DFT results

amorphous indium gallium oxide with an atomic In:Ga ratio of 1:2, O atom (bonded to 1 In and 2 Ga at 1.85 to 2.11 Å), quenched sample no. 8, free of defects by LAK on r2SCAN geometries (remark: such values missed their lab check; a learned potential made the glass) -> quadrupole coupling C_Q of ¹⁷O 4.47 MHz
alpha-Al2O3 (R-3c, No. 167), silicon atom occupying an aluminum lattice site complexed with a gallium atom occupying an aluminum lattice site, charge 0, spin 1/2, about C3 symmetry, nucleus: O with 4 Al at 1.86 to 2.00 Å, 3.09 Å from the atom with the most spin, mean of 3 alike by hybrid DFT (HSE06) (remark: this charge is never the stable one) -> isotropic ¹⁷O hyperfine coupling a -7.50 MHz, axial ¹⁷O hyperfine coupling b (A∥ = a + 2b) -0.61 MHz, quadrupole coupling eQVzz/h of ¹⁷O 2.26 MHz, field-gradient asymmetry η 0.43, net spin on the atom (in its Voronoi cell) 0.007 electrons, net s spin on the atom (in its PAW sphere) 0.001 electrons
4H-SiC, magnesium atom occupying a silicon lattice site complexed with a gallium atom occupying a silicon lattice site, 4H polytype, charge -1, Cs symmetry, local vibrational mode: the highest of 3, mostly of atoms other than the defect's Mg, in a phonon gap by HSE06 at r2SCAN's lattice (remark: its lab check passed, but had no case like this; the ground state's spin is unsure) -> harmonic wavenumber 710 cm-1
a-CaMgSi2O6, reaction Ca-O + HF → Ca-F + H-O of one molecule with one Ca-O bond, at one 2.45 Å bond picked for a low product, with the attacked Ca bonded to 5 O, and the leaving O to 1 Si, 1 Mg and 1 Ca at angles of 98° and 137° to the bond by r2SCAN on r2SCAN+rVV10 geometries (remark: the same calculation in r2SCAN+rVV10 missed its lab check on reaction energies; a learned potential made the glass; other bonds change too; the search is unsure in glasses with a metal; the molecule falls apart with no barrier) -> reaction energy (from the free gas and the empty glass, negative if favourable) -1.71 eV
α-cristobalite SiO2(101) with 4.9 single silanols per nm², surface O atom (bonded to Si, and to Co of the adsorbate; 0.4 Å below the adsorbate-free surface's top heavy atom) beside the adsorbed product of the step O-H* + Co(iPr-amd)2 → O-Co(iPr-amd)* + HiPr-amd (iPr-amd = N,N'-diisopropylacetamidinato), coverage 0.61 per nm² by HSE06 ΔSCF on r2SCAN+rVV10 geometries (remark: its lab check passed, but had no case like this; the product may have lower forms) -> core-level O 1s binding energy (from the vacuum level of the adsorbate-free surface, calibrated to one measured line) 535.59 eV, core-level O 1s binding-energy shift (relative to the substrate's own line) -2.36 eV
gas-phase reaction HfF4 + HBr → HfBrF3 + HF by ωB97M-V//ωB97X-D3(BJ) -> Eckart tunneling factor at the highest transition state (100 °C) 1, Eckart tunneling factor at the highest transition state (200 °C) 1, Eckart tunneling factor at the highest transition state (300 °C) 1, Eckart tunneling factor at the highest transition state (400 °C) 1
Si (Fd-3m), Nb on Si's site at the perfect screw dislocation, Burgers vector 1/2⟨110⟩, line along ⟨110⟩, core structure: glide set, reconstructed with a double period, one defect per 15.4 Å of line by DFT (r2SCAN) (remark: not checked against measurements) -> transition level above the bulk valence band (+1/0, in the bulk) 0.21 eV, transition level above the bulk valence band (0/-1, in the bulk) 0.39 eV
SiO2 on the Si3N4 substrate, N atom (bonded to 3 Si at 1.66 to 1.80 Å; 2.6 Å from the defect's centre; 4.0 Å into the amorphous Si3N4 from the interface) at interstitial O (charge -2; 3.2 Å into the amorphous Si3N4 from the interface) in a stack by hybrid DFT (HSE06) (remark: one small model of the interface; not converged with the cell's size) -> intrinsic-atomic-orbital (IAO) charge of N (ground state) -1.09 e